Within RPBE on r2SCAN geometries, In incorporated on the Al sublattice (In_Al) in CuAl2 (I4/mcm) (element-rich limits at μi = μi(pure element) or where a vacancy formation energy reaches zero, other compounds neglected) (remark: not checked against measurements) is found to have an In impurity formation energy in the Cu-rich limit, referenced to bulk In of 0.46 eV and an In impurity formation energy in the Al-rich limit, referenced to bulk In of 0.68 eV.
Within r2SCAN on r2SCAN+rVV10 geometries, one CH4 molecule in hydrogenated amorphous silicon, with 10% H (modelled as H12Si108) (at one cell's lowest site, centred 2.51 Å from the nearest atom of the undisturbed glass, closest contact H to H 2.25 Å) (remark: not checked against measurements; a learned potential made the glass) is found to have a ΔE_sol (free gas → dissolved state, negative if exothermic) of 0.12 eV.
One Ar atom in densified form of amorphous SiO2 (at the minimum-energy site of one simulation cell, centre 2.98 Å from the closest atom of the guest-free glass, closest contact Ar···O = 3.06 Å) was studied in r2SCAN on r2SCAN+rVV10 geometries (remark: not checked against measurements; the glass is a bond-switching model), where its ΔE_sol (free gas → dissolved state, negative if exothermic) equals -0.01 eV.
Within r²SCAN, an additional iridium atom in the amorphous Ni60Nb40 matrix (relaxation started from the biggest holes in the network, averaged over sites) (remark: not checked against measurements; a learned potential made the glass) is found to have an insertion energy relative to bulk Ir of -0.60 eV and a formation energy of the saddle-point configuration of the lowest-barrier hop, with μ_Ir = E(bulk Ir) of 0.93 eV.